DFT results

Q: What does r²SCAN give for MgS [No. 216]?
A: The calculated Eg is 4.14 eV.

Task: estimate the Boltzmann equation in r²SCAN result for HgAsP [No. 33] (temperature: 300).
Answer: Tr(κL)/3 at 300 K from DFT (r2SCAN) and the Boltzmann transport equation 1.04 W/(m K), worst-direction phonon thermal conductivity kph at 300 K (Boltzmann transport, r2SCAN) 0.75 W/(m K), anisotropy factor κ_lat(max)/κ_lat(min) at T = 300 K from the BTE with the r2SCAN meta-GGA 1.77, average phonon linewidth-to-frequency ratio at 300 K from the Boltzmann transport equation with r2SCAN 2.25 % and relative coherence contribution to the lattice thermal conductivity at 300 K (BTE, r2SCAN) 5.90 %

Q: What does Boltzmann equation in r²SCAN+rVV10 give for AgAl3Sb2Te2 [No. 26] (temperature: 300)?
A: The Tr(κL)/3 at 300 K from DFT (r2SCAN) and the Boltzmann transport equation is 2.58 W/(m K), the lowest directional κL at 300 K (r2SCAN+vdW) is 0.93 W/(m K), the κL,max/κL,min (r2SCAN+vdW, 300 K) is 4.4, the mean phonon Γ/ω (r2SCAN+vdW, 300 K) is 1.6 % and the relative coherence contribution to the lattice thermal conductivity at 300 K (BTE, r2SCAN) is 3.99 %.

Task: estimate the r²SCAN, with independent particles result for Y8Ir13Cu3 [No. 166] (gap: HSE06, wavelength: 193, period: 100, width: 30, height: 150).
Answer: refractive index n of the film at 193 nm 1.66 and extinction coefficient k of the film at 193 nm 1.97

Q: What does r²SCAN give for CuPdO2 [Pmmm]?
A: The total magnetic moment per atom is 0.00 μB/atom.

Q: What does r²SCAN give for the (001) surface of TaP [I41md]?
A: The specific surface energy is 2.65 J m⁻².

Q: What does r²SCAN give for Ag3Zn2Ga [No. 164]?
A: The total magnetic moment per atom is 0.00 μB/atom.

Task: estimate the r²SCAN+U result for CeTiO4 [No. 141].
Answer: ΔHf -3.47 eV per atom

Task: estimate the r²SCAN result for Sc2AsS [No. 141].
Answer: spin polarization of the current (negative for minority spin) 0.00 %, min. plasma freq. over all directions 4.51 eV, largest principal value of the plasma frequency tensor 4.89 eV, ρλ product 14.7 10⁻¹⁶ Ω m², minimum ρλ over the transport axes 14.2 10⁻¹⁶ Ω m² and ρ × λ (worst-case axis) 16.0 10⁻¹⁶ Ω m²

Task: estimate the r²SCAN+rVV10 result for MoTc(10-11) [No. 164].
Answer: specific surface energy 3.34 J m⁻²

Q: What does HSEsol give for Ag3Sn2Si3P6 [No. 217]?
A: The calculated minimum vertical gap between the valence and conduction bands is 0.43 eV, the calculated electronic band gap Eg with SOC included is 0.38 eV, the D_calc is 5.05 g/cm³ and the formation energy ΔEcp relative to the most competing phases is -37 meV atom⁻¹.

Task: estimate the Boltzmann transport at a constant relaxation time (r²SCAN's bands fitted to HSE06's, with spin-orbit coupling) result for Sr3Bi2O [No. 55] (temperature: 300, bands: hse06, doping: 20).
Answer: CRTA Seebeck coefficient α at a p-type carrier density of 10²⁰ cm⁻³ and 300 K 88 μV K⁻¹, transport effective mass of holes for p = 10²⁰ cm⁻³ at 300 K 0.48 m_e, p-type Fermi surface complexity factor Nv*K* at 10²⁰ cm⁻³ and 300 K 1.6, maximum p-type power factor at 300 K (τ = 10 fs) 4.0 μW/(cm K²), p-type PF_max (best axis, 300 K, τ = 10 fs) 10.7 μW/(cm K²) and peak σS² along the most favourable axis relative to σS² along the least favourable axis at equal p-type doping (300 K) 16.5

Task: estimate the DFT-LDA result for InGeTe2 [No. 166].
Answer: mean atomic volume 26.7 A^3/atom

Task: estimate the r²SCAN+rVV10 result for LiSb2Se4 [No. 227].
Answer: spin polarization of the current (negative for minority spin) 0.00 %, square root of the Fermi-surface average of v_F² 2.77 10⁵ m/s, min. plasma freq. over all directions 2.41 eV, ρλ product 25.3 10⁻¹⁶ Ω m², minimum ρλ over the transport axes 25.3 10⁻¹⁶ Ω m² and ρ × λ (worst-case axis) 25.3 10⁻¹⁶ Ω m²

Task: estimate the r²SCAN+rVV10 result for CaMg2Sb2 [Fdd2].
Answer: shear modulus of elasticity 16 GPa and Young's modulus (Y) 41 GPa

Task: estimate the r²SCAN+D4 result for TiNbTe4(001) [No. 10].
Answer: work function Φ 4.79 eV

Q: What does r²SCAN+rVV10 give for Hg2GeSe4 [Pc]?
A: The total magnetic moment per atom is 0.00 μB/atom.

Task: estimate the r²SCAN result for ScIn6Sn [No. 123].
Answer: total magnetic moment per atom 0.00 μB/atom

Q: What does r²SCAN, Reuss's bound at 300 K give for spinel MgRh2O4 [Fd-3m]?
A: The Reuss bulk modulus KR at 300 K (r2SCAN) is 182.1 GPa.

Task: estimate the r²SCAN result for La16Al15SbO48 [No. 146].
Answer: ΔHf -3.50 eV per atom

Q: What does Boltzmann equation in PET-MAD, on a structure that the potential relaxed and DFT didn't, with Te's mass set to 96 give for Li3Lu3Te2O12 [No. 230] (temperature: 300, mass of: Te, mass: 96.0)?
A: The relative coherence contribution to the lattice thermal conductivity at 300 K (BTE, machine-learned potential, mass of one element modified) is 13.53 %, the MLP-BTE ratio of four-phonon to total scattering for heat-conducting modes at T = 300 K, with the mass of one atomic species altered is 2.5 %, the mean free path above which phonons carry half of the heat at 300 K (Boltzmann transport equation, machine-learned potential, altered mass for one element) is 139.6 nm, the κL along a at 300 K (MLIP + BTE, one element's mass changed) is 5.58 W/(m K), the lattice thermal conductivity along the b axis at 300 K from the Boltzmann transport equation using a machine-learning potential with the atomic mass of one element changed is 5.58 W/(m K) and the lattice thermal conductivity along the c axis at 300 K (BTE, machine-learning potential) with the atomic mass of one element changed is 5.58 W/(m K).

Task: estimate the r²SCAN+rVV10, harmonic result for Cu2Be13Te14 [P3m1].
Answer: r2SCAN wavenumber of the lowest Γ-point optical phonon (negative when imaginary) 17 cm⁻¹, r2SCAN frequency of the highest-lying Γ phonon before the LO-TO correction 501 cm⁻¹, lowest phonon frequency at cell-doubling wave vectors from r2SCAN (negative values denote imaginary modes) 9 cm⁻¹, largest-magnitude imaginary frequency in the r2SCAN phonon spectrum (shown as negative, 0 if none) 0 cm⁻¹, maximum phonon energy ħω_max (r²SCAN) 533 cm⁻¹ and ⟨ωph⟩ (r2SCAN) 265 cm⁻¹

Task: estimate the HSE result for In6MoO12 [No. 148].
Answer: mean atomic volume 12.2 A^3/atom

Task: estimate the r²SCAN result for K2InGaS4 [C2/c].
Answer: calculated Eg 2.83 eV